DFT results

## PtSe2 (space group R-3m), pressure: 2 GPa
HSE06+D3(BJ) results
lowest optical phonon frequency at Γ (imaginary shown as negative): 194.0 1/cm